additional F atom in a-W36Si14N50, in one cell, at the highest saddle of the easiest endless path, with nearby atoms Si 1.92, W 2.13, N 2.16 Å away
functional: r²SCAN
remark: a learned potential made the glass
magnitude of the imaginary mode of F in a rigid host, lowest of three modes: 106 1/cm
partial-Hessian vibrational frequency (only the F atom displaced, middle of three modes): 393 1/cm
F vib. freq. (highest of 3, fixed host): 511 1/cm